Crystal & Space group & Theory & Remark & Formation energy referenced to the Fm$\bar{3}$m phases of KCl and KBr [meV per atom] \\
\hline
cubic K$_{4}$Br$_{3}$Cl & Pm$\bar{3}$m, #221 & r²SCAN+D3(BJ) & doubtful: it includes the strain energy of another functional's geometry & 7.451 \\